First-principles data

Crystal & System & Theory & Remark & Result \\
\hline
interstitial O near the interface of SiO2 on Si(001) under 1.5% biaxial compression & 0.1 Å into the Si from interface 1, bonded to 2 Si at charge 0, bonded to 2 Si at charge -2 & TASK & one site in one model; one charge is only metastable; its rebonding leaves an atom further out short of a bond; the same calculation in HSE06 missed its lab check & defect level (0/-1) above EV of silicon 3.56 eV \\
an O vacancy near the interface of HfO2/SiO2 on Si(001) & 0.4 Å into the amorphous SiO2 from interface 3, the second interface of SiO2 with HfO2, at a site bonded to 2 Hf + 1 Si & hybrid DFT (HSE06) & one site in one model; a metastable level; not converged with the cell's size; this method missed its lab check & defect level (+2/+1) above EV of silicon 0.98 eV; distance of the (+2/+1) trap level below EC of Si 0.14 eV; (+2/+1) charge transition level above the a-HfO2 VBM 4.20 eV; thermodynamic transition level (+2/+1), energy below the conduction band minimum of amorphous HfO2 1.36 eV; (+2/+1) charge transition level above the a-SiO2 VBM 4.83 eV; thermodynamic transition level (+2/+1), energy below the conduction band minimum of amorphous SiO2 2.64 eV \\
interstitial H near the interface of ZrO2/SiO2 on Si(001) & 1.4 Å into the amorphous ZrO2 from interface 3, the second interface of SiO2 with ZrO2, bonded to 1 O at charge +1, bonded to 2 Zr at charge -1 & TASK & one site in one model; not converged with the cell's size; the same calculation in HSE06 missed its lab check & defect level (+1/-1) above EV of silicon 0.26 eV \\
O vacancy complexed with added hydrogen near the interface of a Si4O5N2 film with its Si(001) substrate & z = 0.6 Å into amorphous Si4O5N2, with z = 0 at interface 1 & DFT (r2SCAN) & one site in one model; the same calculation in HSE06 missed its lab check & defect level (+1/0) above EV of silicon 0.09 eV; defect level (0/-1) above EV of silicon 0.31 eV \\
oxygen vacancy near the HfO2/Si(001) interface & a-HfO2 region, 2.7 Å from interface 1 (top face of Si(001) facing HfO2) & hybrid DFT (HSE06) & one site in one model; one charge is only metastable; this method missed its lab check & defect level (+1/0) above EV of silicon 1.29 eV \\
near-interface Si vacancy in Al2O3/Si(001) & site coordinated to 4 Si in the Si layer, 4.6 Å below its upper (001) interface with Al2O3 (interface 1) & TASK & one site in one model; the defect moves or rebonds away from this site; a nearby site is lower; a lower state of another sort isn't counted; includes a wider rearrangement of the stack; not converged with the cell's size; the same calculation in HSE06 missed its lab check & defect level (0/-2) above EV of silicon 0.78 eV \\
a Si vacancy near the interface of Si3N4 on Si(001) & 9.3 Å into the Si from interface 1, at a site bonded to 4 Si & DFT (r2SCAN) & one site in one model; one charge is only metastable; the same calculation in HSE06 missed its lab check & defect level (+2/+1) above EV of silicon -0.24 eV \\
near-interface Si vacancy in Si2N2O/Si(001) & Si side of interface 2, 3.5 Å in, site bound to 4 Si & DFT (r2SCAN) & one site in one model; one charge is only metastable; includes a wider rearrangement of the stack; its rebonding leaves an atom further out short of a bond; the same calculation in HSE06 missed its lab check & defect level (+2/+1) above EV of silicon -0.60 eV \\